{"formula": "InGa2Al2BAs6", "sg": "Cm", "xc": "PBEsol", "mixing energy relative to Ga3Al2BAs6 and In3Al2BAs6 in the Cm structure [meV atom⁻¹]": 3.616}